Fe6GaGe (Fm-3m, no. 225) / r2SCAN-L / net spin moment: 1.72 μB per atom
AlFeMn2 (Fm-3m, no. 225) / LDA (remark: not the ground state) / net spin moment: 1.66 μB per atom
Al2Co2Cu3 (R3m, no. 160) / PBEsol / net spin moment: 0.39 μB per atom
Al6Co2Ni3Ru (P2/m, no. 10) / HSE06 / net spin moment: 0.16 μB per atom